Computed values

When Mo2SbS2 (space group P21/m) (-2% biaxial strain in the (001) plane) is calculated with r2SCAN, the density of states within about 0.2 eV of the Fermi level is 0.313 states/eV per atom.
We ran PBE on WMoN2 (tungsten molybdenum nitride) (space group No. 156) (+1% biaxial strain in the (0001) plane) and found that its strain normal to the (0001) plane is -0.620 %.
When dolomite-type SrB2SnO6 is calculated with PBE, the static dielectric constant is 9.6.
When SrCaTi2O6 (strontium calcium titanium oxide) (space group No. 121) (-2.4% biaxial strain in the (001) plane) is calculated with HSE06, the calculated smallest direct gap is 3.775 eV.
When Sc4C2Ge (space group No. 160) is calculated with LDA, the formation energy is -0.20 eV/atom.
When Gd2Ru5Ga9 (space group I4/mmm) is calculated with PBE+U, the largest spin moment on one atom is 6.910 μB.
When CdHgTe2 (cadmium mercury telluride) (space group No. 31) is calculated with r2SCAN, the calculated band gap is 0.27 eV.
When CdZn2SSe2 (space group No. 156) (at 1 GPa) is calculated with PBEsol (remark: without LO-TO splitting), the highest zone-center phonon is 317 cm-1.